Computed values

We ran DFT (r2SCAN) on NaTl2AsF6 (Fm-3m) and found that its per-atom electron population of the occupied As(4p) states is 1.2, its centroid of the occupied As 4p PDOS (E_VBM = 0) is -5.51 eV, its per-atom electron population of the occupied F(2p) states is 5.6 and its centroid of the occupied F 2p PDOS (E_VBM = 0) is -3.61 eV.

When monoclinic C4H6O2N2 (Pc) is calculated with r²SCAN+rVV10, the average electron effective mass is 3.50 m_0.